First-principles data

According to r²SCAN, Pd₁₅Bi₄Sb (space group P4/mmm, #123) has an interband part of Im ε(ω) at a photon energy of 3 eV of 12 and an interband part of Im ε(ω) at a photon energy of 5 eV of 7.5. At the r²SCAN level, Pt₂TaAl (space group P4/mmm, #123) shows an interband part of Im ε(ω) at a photon energy of 3 eV of 12 and an interband part of Im ε(ω) at a photon energy of 5 eV of 10. At the r²SCAN level, ZrPd₁₂Al₃ (space group P4/mmm, #123) shows an interband part of Im ε(ω) at a photon energy of 0.5 eV of 59, an interband part of Im ε(ω) at a photon energy of 0.75 eV of 41, an interband part of Im ε(ω) at a photon energy of 1 eV of 26, an interband part of Im ε(ω) at a photon energy of 1.25 eV of 22, an interband part of Im ε(ω) at a photon energy of 1.5 eV of 23 and an interband part of Im ε(ω) at a photon energy of 2 eV of 36. According to r²SCAN, ordered Ta₀.₈Nb₀.₂Mn (space group P4/mmm, #123) has an interband part of Im ε(ω) at a photon energy of 0.5 eV of 2.1, an interband part of Im ε(ω) at a photon energy of 0.75 eV of 1.7, an interband part of Im ε(ω) at a photon energy of 1 eV of 6.1, an interband part of Im ε(ω) at a photon energy of 1.25 eV of 20, an interband part of Im ε(ω) at a photon energy of 1.5 eV of 28 and an interband part of Im ε(ω) at a photon energy of 2 eV of 37. According to r²SCAN, Pd₂PtZn₂ (space group Cmmm, #65) has an interband part of Im ε(ω) at a photon energy of 0.5 eV of 24, an interband part of Im ε(ω) at a photon energy of 0.75 eV of 25, an interband part of Im ε(ω) at a photon energy of 1 eV of 25, an interband part of Im ε(ω) at a photon energy of 1.25 eV of 23, an interband part of Im ε(ω) at a photon energy of 1.5 eV of 20 and an interband part of Im ε(ω) at a photon energy of 2 eV of 15. According to r2SCAN+rVV10, La₂TeI₂ (space group R3̄m, #166) has an interband part of Im ε(ω) at a photon energy of 3 eV of 1.2 and an interband part of Im ε(ω) at a photon energy of 5 eV of 7.1. At the r²SCAN level, RuPt2Sn4 (space group R-3m) shows an interband part of Im ε(ω) at a photon energy of 0.5 eV of 38, an interband part of Im ε(ω) at a photon energy of 0.75 eV of 30, an interband part of Im ε(ω) at a photon energy of 1 eV of 34, an interband part of Im ε(ω) at a photon energy of 1.25 eV of 25, an interband part of Im ε(ω) at a photon energy of 1.5 eV of 21 and an interband part of Im ε(ω) at a photon energy of 2 eV of 16. According to r²SCAN, MnRh₄AuGa₂ (space group P4/mmm, #123) has an interband part of Im ε(ω) at a photon energy of 0.5 eV of 38, an interband part of Im ε(ω) at a photon energy of 0.75 eV of 31, an interband part of Im ε(ω) at a photon energy of 1 eV of 31, an interband part of Im ε(ω) at a photon energy of 1.25 eV of 27, an interband part of Im ε(ω) at a photon energy of 1.5 eV of 24 and an interband part of Im ε(ω) at a photon energy of 2 eV of 21. At the r²SCAN level, Sr2Pt2Sn (space group C2/c) shows an interband part of Im ε(ω) at a photon energy of 3 eV of 8.5 and an interband part of Im ε(ω) at a photon energy of 5 eV of 6.3. At the r²SCAN level, Sr₂PdAuGa₄ (space group Amm2, #38) shows an interband part of Im ε(ω) at a photon energy of 3 eV of 11 and an interband part of Im ε(ω) at a photon energy of 5 eV of 4.4. According to r²SCAN, ordered Ba₀.₅Sr₀.₅Pd₂ (space group F4̄3m, #216) has an interband part of Im ε(ω) at a photon energy of 0.5 eV of 22, an interband part of Im ε(ω) at a photon energy of 0.75 eV of 20, an interband part of Im ε(ω) at a photon energy of 1 eV of 19, an interband part of Im ε(ω) at a photon energy of 1.25 eV of 20, an interband part of Im ε(ω) at a photon energy of 1.5 eV of 25 and an interband part of Im ε(ω) at a photon energy of 2 eV of 23. At the r²SCAN level, Y5Pt2Sb (space group I4/mcm) shows an interband part of Im ε(ω) at a photon energy of 0.5 eV of 66, an interband part of Im ε(ω) at a photon energy of 0.75 eV of 43, an interband part of Im ε(ω) at a photon energy of 1 eV of 33, an interband part of Im ε(ω) at a photon energy of 1.25 eV of 25, an interband part of Im ε(ω) at a photon energy of 1.5 eV of 23 and an interband part of Im ε(ω) at a photon energy of 2 eV of 12. According to r²SCAN, Ca₂InGa₂ (space group Cmmm, #65) has an interband part of Im ε(ω) at a photon energy of 3 eV of 12 and an interband part of Im ε(ω) at a photon energy of 5 eV of 4.6. At the r²SCAN level, BaAg₆Zn₆ (space group Immm, #71) shows an interband part of Im ε(ω) at a photon energy of 3 eV of 6.9 and an interband part of Im ε(ω) at a photon energy of 5 eV of 4.5. According to r²SCAN, YGa₂Ge₂ (space group P3̄m1, #164) has an interband part of Im ε(ω) at a photon energy of 3 eV of 19 and an interband part of Im ε(ω) at a photon energy of 5 eV of 8.6. According to r²SCAN, La2YAu2 (space group P4/mbm) has an interband part of Im ε(ω) at a photon energy of 0.5 eV of 92, an interband part of Im ε(ω) at a photon energy of 0.75 eV of 52, an interband part of Im ε(ω) at a photon energy of 1 eV of 47, an interband part of Im ε(ω) at a photon energy of 1.25 eV of 40, an interband part of Im ε(ω) at a photon energy of 1.5 eV of 21 and an interband part of Im ε(ω) at a photon energy of 2 eV of 10. At the r²SCAN level, ScZr₅Al₂ (space group Pbam, #55) shows an interband part of Im ε(ω) at a photon energy of 3 eV of 13 and an interband part of Im ε(ω) at a photon energy of 5 eV of 5.5. At the r²SCAN level, Cu₂AgZn₂Ga₂ (space group C2/m, #12) shows an interband part of Im ε(ω) at a photon energy of 0.5 eV of 118, an interband part of Im ε(ω) at a photon energy of 0.75 eV of 78, an interband part of Im ε(ω) at a photon energy of 1 eV of 43, an interband part of Im ε(ω) at a photon energy of 1.25 eV of 31, an interband part of Im ε(ω) at a photon energy of 1.5 eV of 20 and an interband part of Im ε(ω) at a photon energy of 2 eV of 16. At the r²SCAN level, ordered BaIn₁.₅Ga₂Al₀.₅ (space group P4̄m2, #115) shows an interband part of Im ε(ω) at a photon energy of 3 eV of 15 and an interband part of Im ε(ω) at a photon energy of 5 eV of 4.8. At the r2SCAN+rVV10 level, La₄Zn₃Bi₈ (space group I4̄2m, #121) shows an interband part of Im ε(ω) at a photon energy of 3 eV of 21 and an interband part of Im ε(ω) at a photon energy of 5 eV of 6.6. At the r²SCAN level, CoZn (space group Pmma, #51) shows an interband part of Im ε(ω) at a photon energy of 0.5 eV of 64, an interband part of Im ε(ω) at a photon energy of 0.75 eV of 56, an interband part of Im ε(ω) at a photon energy of 1 eV of 50, an interband part of Im ε(ω) at a photon energy of 1.25 eV of 45, an interband part of Im ε(ω) at a photon energy of 1.5 eV of 33 and an interband part of Im ε(ω) at a photon energy of 2 eV of 20. At the r²SCAN level, BaRh₂AsP (space group Cmcm, #63) shows an interband part of Im ε(ω) at a photon energy of 0.5 eV of 63, an interband part of Im ε(ω) at a photon energy of 0.75 eV of 36, an interband part of Im ε(ω) at a photon energy of 1 eV of 20, an interband part of Im ε(ω) at a photon energy of 1.25 eV of 18, an interband part of Im ε(ω) at a photon energy of 1.5 eV of 13 and an interband part of Im ε(ω) at a photon energy of 2 eV of 10. According to r2SCAN+rVV10, CuSnOS (space group P4/nmm) has an interband part of Im ε(ω) at a photon energy of 0.5 eV of 5.7, an interband part of Im ε(ω) at a photon energy of 0.75 eV of 6.7, an interband part of Im ε(ω) at a photon energy of 1 eV of 5.1, an interband part of Im ε(ω) at a photon energy of 1.25 eV of 2.9, an interband part of Im ε(ω) at a photon energy of 1.5 eV of 3.4 and an interband part of Im ε(ω) at a photon energy of 2 eV of 1.4. According to r2SCAN+rVV10, LaHoPdTe₃ (space group P2₁/m, #11) has an interband part of Im ε(ω) at a photon energy of 3 eV of 12 and an interband part of Im ε(ω) at a photon energy of 5 eV of 9.3. At the r²SCAN level, La2AgIn7 (space group P4mm) shows an interband part of Im ε(ω) at a photon energy of 3 eV of 16 and an interband part of Im ε(ω) at a photon energy of 5 eV of 4.5. According to r²SCAN, La₈RhAl₂ (space group Immm, #71) has an interband part of Im ε(ω) at a photon energy of 0.5 eV of 89, an interband part of Im ε(ω) at a photon energy of 0.75 eV of 60, an interband part of Im ε(ω) at a photon energy of 1 eV of 47, an interband part of Im ε(ω) at a photon energy of 1.25 eV of 43, an interband part of Im ε(ω) at a photon energy of 1.5 eV of 33 and an interband part of Im ε(ω) at a photon energy of 2 eV of 23. At the r2SCAN+rVV10 level, Ba₂CaAg₃Bi₄ (space group P4̄m2, #115) shows an interband part of Im ε(ω) at a photon energy of 0.5 eV of 17, an interband part of Im ε(ω) at a photon energy of 0.75 eV of 7.9, an interband part of Im ε(ω) at a photon energy of 1 eV of 7.3, an interband part of Im ε(ω) at a photon energy of 1.25 eV of 5.4, an interband part of Im ε(ω) at a photon energy of 1.5 eV of 6.5 and an interband part of Im ε(ω) at a photon energy of 2 eV of 14. At the r²SCAN level, LaB₂C (space group R3̄m, #166) shows an interband part of Im ε(ω) at a photon energy of 3 eV of 8.8 and an interband part of Im ε(ω) at a photon energy of 5 eV of 5.8. At the r²SCAN level, Sr₂Ca₆RhAg (space group Fm3̄m, #225) shows an interband part of Im ε(ω) at a photon energy of 3 eV of 3.6 and an interband part of Im ε(ω) at a photon energy of 5 eV of 2.5. At the r²SCAN level, V₄ZnGaC₂ (space group P6̄m2, #187) shows an interband part of Im ε(ω) at a photon energy of 3 eV of 14 and an interband part of Im ε(ω) at a photon energy of 5 eV of 10. According to r²SCAN, Fe₅Al₂ (space group R3̄m, #166) has an interband part of Im ε(ω) at a photon energy of 0.5 eV of 31, an interband part of Im ε(ω) at a photon energy of 0.75 eV of 25, an interband part of Im ε(ω) at a photon energy of 1 eV of 21, an interband part of Im ε(ω) at a photon energy of 1.25 eV of 20, an interband part of Im ε(ω) at a photon energy of 1.5 eV of 16 and an interband part of Im ε(ω) at a photon energy of 2 eV of 16. At the r²SCAN level, Ce (space group Cmcm, #63) shows an interband part of Im ε(ω) at a photon energy of 3 eV of 22 and an interband part of Im ε(ω) at a photon energy of 5 eV of 7.3.